First-principles data

With ωB97M-V//ωB97X-D3(BJ), we obtain for gaseous Mo(OMe) (name: methoxomolybdenum) an E(cation//cation) − E(cation//neutral) of -0.13 eV and an E(anion, optimized) − E(anion, neutral geometry) of -0.03 eV.

Calculations on gaseous Si(NsBu2) (name: (di-sec-butylamido)silicon) with ωB97M-V//ωB97X-D3(BJ) yield an E(cation//cation) − E(cation//neutral) of -0.31 eV.

With ωB97M-V//ωB97X-D3(BJ), we obtain for gaseous Cu(OH)(Me-amd) (name: (N,N'-dimethylacetamidinato)(hydroxo)copper) (remark: a ground state's spin is unsure) an E(cation//cation) − E(cation//neutral) of -0.19 eV.

With ωB97M-V//ωB97X-D3(BJ), we obtain for gaseous SnH2(SiH3) (name: dihydrido(silyl)tin) an E(cation//cation) − E(cation//neutral) of -0.76 eV and an E(anion, optimized) − E(anion, neutral geometry) of -0.65 eV.

Calculations on gaseous TiCp2Cl2 (name: dichlorobis(cyclopentadienyl)titanium) with ωB97M-V//ωB97X-D3(BJ) yield an E(cation//cation) − E(cation//neutral) of -0.21 eV and an E(anion, optimized) − E(anion, neutral geometry) of -0.39 eV.

With ωB97M-V//ωB97X-D3(BJ), we obtain for gaseous GaH2(SMe) (name: dihydrido(methanethiolato)gallium) an E(cation//cation) − E(cation//neutral) of -0.39 eV.

Calculations on gaseous Rh(acac)(C4H6) (name: (acetylacetonato)(butadiene)rhodium) with ωB97M-V//ωB97X-D3(BJ) yield an E(cation//cation) − E(cation//neutral) of -0.28 eV.

With ωB97M-V//ωB97X-D3(BJ), we obtain for gaseous ZnCl(O2CH) (name: chloro(formato)zinc) an energy of the optimised, rearranged cation relative to the vertically ionised molecule of -0.56 eV.

With ωB97M-V//ωB97X-D3(BJ), we obtain for gaseous WOCl4(NCMe) (name: (acetonitrile)tetrachlorooxotungsten) an E(cation//cation) − E(cation//neutral) of -0.94 eV and a ΔE for relaxation of the anion from the neutral geometry to a weakly bound fragment complex of -0.59 eV.

With ωB97M-V//ωB97X-D3(BJ), we obtain for gaseous BBr3(CO) (name: tribromo(carbonyl)boron) an E(cation//cation) − E(cation//neutral) of -0.41 eV and an E(anion, optimized) − E(anion, neutral geometry) of -1.11 eV.

Calculations on gaseous nBuOH (name: 1-butanol) with ωB97M-V//ωB97X-D3(BJ) yield an energy of the optimised, rearranged cation relative to the vertically ionised molecule of -0.92 eV.

Calculations on gaseous PtF5 (name: platinum pentafluoride) with ωB97M-V//ωB97X-D3(BJ) yield an E(cation//cation) − E(cation//neutral) of -0.24 eV and an E(anion, optimized) − E(anion, neutral geometry) of -0.27 eV.

With ωB97M-V//ωB97X-D3(BJ), we obtain for gaseous LaOCl (name: chlorooxolanthanum) an E(cation//cation) − E(cation//neutral) of -0.24 eV and an E(anion, optimized) − E(anion, neutral geometry) of 0.00 eV.

Calculations on gaseous RhO2 (name: rhodium dioxide) with ωB97M-V//ωB97X-D3(BJ) (remark: spin-contaminated) yield an E(cation//cation) − E(cation//neutral) of -0.01 eV.

Calculations on gaseous SiCl2(CO) (name: carbonyldichlorosilicon) with ωB97M-V//ωB97X-D3(BJ) yield an E(cation//cation) − E(cation//neutral) of -0.86 eV and an E(anion, optimized) − E(anion, neutral geometry) of -0.97 eV.

Calculations on gaseous ZrCl(NH2) (name: amidochlorozirconium) with ωB97M-V//ωB97X-D3(BJ) (remark: a ground state's spin is unsure) yield an E(cation//cation) − E(cation//neutral) of -0.20 eV and an E(anion, optimized) − E(anion, neutral geometry) of -0.11 eV.

With ωB97M-V//ωB97X-D3(BJ), we obtain for gaseous SiHF2I (name: difluoroiodosilane) an E(cation//cation) − E(cation//neutral) of -0.40 eV.

With ωB97M-V//ωB97X-D3(BJ), we obtain for gaseous Ru(acac) (name: (acetylacetonato)ruthenium) (remark: a ground state's spin is unsure) an E(cation//cation) − E(cation//neutral) of -0.07 eV.

Calculations on gaseous NI (name: nitrogen monoiodide) with ωB97M-V//ωB97X-D3(BJ) (remark: spin-contaminated) yield an E(cation//cation) − E(cation//neutral) of -0.09 eV.

With ωB97M-V//ωB97X-D3(BJ), we obtain for gaseous AcOH (name: acetic acid) an E(cation//cation) − E(cation//neutral) of -0.28 eV.

Calculations on gaseous SiF2(OMe) (name: difluoro(methoxo)silicon) with ωB97M-V//ωB97X-D3(BJ) yield an E(cation//cation) − E(cation//neutral) of -1.55 eV and an E(anion, optimized) − E(anion, neutral geometry) of -0.86 eV.

Calculations on gaseous ZrCp2Cl2 (name: dichlorobis(cyclopentadienyl)zirconium) with ωB97M-V//ωB97X-D3(BJ) yield an E(cation//cation) − E(cation//neutral) of -0.26 eV and an E(anion, optimized) − E(anion, neutral geometry) of -0.40 eV.

Calculations on gaseous MoH4 (name: molybdenum tetrahydride) with ωB97M-V//ωB97X-D3(BJ) yield an energy of the optimised, rearranged cation relative to the vertically ionised molecule of -1.53 eV and an E(anion, optimized) − E(anion, neutral geometry) of -0.52 eV.

Calculations on gaseous SiMe2(iPr) (name: isopropyldimethylsilicon) with ωB97M-V//ωB97X-D3(BJ) yield an E(cation//cation) − E(cation//neutral) of -1.00 eV and an E(anion, optimized) − E(anion, neutral geometry) of -0.64 eV.

With ωB97M-V//ωB97X-D3(BJ), we obtain for gaseous PH2(iPr) (name: isopropylphosphine) an E(cation//cation) − E(cation//neutral) of -0.62 eV.

With ωB97M-V//ωB97X-D3(BJ), we obtain for gaseous Be(OH) (name: hydroxoberyllium) an E(cation//cation) − E(cation//neutral) of -0.20 eV and an E(anion, optimized) − E(anion, neutral geometry) of -0.07 eV.

With ωB97M-V//ωB97X-D3(BJ), we obtain for gaseous GeMe3(CF3) (name: trimethyl(trifluoromethyl)germane) an E(cation//cation) − E(cation//neutral) of -1.33 eV.

Calculations on gaseous Hf(NEtMe)3 (name: tris(ethylmethylamido)hafnium) with ωB97M-V//ωB97X-D3(BJ) yield an energy of the optimised, rearranged cation relative to the vertically ionised molecule of -0.51 eV.

Calculations on gaseous SiCl2(OtBu) (name: (tert-butoxo)dichlorosilicon) with ωB97M-V//ωB97X-D3(BJ) yield an E(cation//cation) − E(cation//neutral) of -1.39 eV and an E(anion, optimized) − E(anion, neutral geometry) of -1.15 eV.

With ωB97M-V//ωB97X-D3(BJ), we obtain for gaseous CuCp(CNMe) (name: (cyclopentadienyl)(methyl isocyanide)copper) an E(cation//cation) − E(cation//neutral) of -0.12 eV.

With ωB97M-V//ωB97X-D3(BJ), we obtain for gaseous ZrH2 (name: zirconium dihydride) an E(cation//cation) − E(cation//neutral) of -0.09 eV and an E(anion, optimized) − E(anion, neutral geometry) of -0.06 eV.

Calculations on gaseous SeBr4 (name: selenium tetrabromide) with ωB97M-V//ωB97X-D3(BJ) yield an energy of the optimised, rearranged cation relative to the vertically ionised molecule of -1.04 eV and an E(anion, optimized) − E(anion, neutral geometry) of -1.19 eV.